Calculated properties

[rev-vdW-DF2] α-cristobalite SiO₂(101) with a single-silanol density of 4.9 nm⁻², band of the symmetric B-Cl stretch of Cl bonded to B (mixed with the skeletal bend at B bonded to two Cl and O; motion of the slab's own bonds; one mode per cell) at the reacting site after the step O-H* + BCl3 → O-BCl2* + HCl, lateral cell size 1.6 nm² (remark: not checked against measurements; the product may have lower forms; less sure, as it couples to atoms that were held): IR band intensity per simulation cell (electric field along the surface normal) = 35 km/mol